Simulation summary

Hf₂ZrScSi₂Ge₂ (space group Pm) / DFT (r2SCAN) (remark: doubtful: it includes the strain energy of another functional's geometry) / mixing energy relative to HfZrSiGe and HfScSiGe in the Pmn21 structure: 1.466 meV/atom
Hf₄ZrSc₃Si₄Ge₄ (space group Cm) / DFT (LDA) (remark: doubtful: it includes the strain energy of another functional's geometry) / mixing energy relative to HfZrSiGe and HfScSiGe in the Pmn21 structure: 0.062 meV/atom